Calculated properties

[DFT-LDA] AlNbO₄ (aluminum orthoniobate) (space group Cmmm, orthorhombic), -3% axial strain in the [100] direction: computed smallest direct gap = 1.526 eV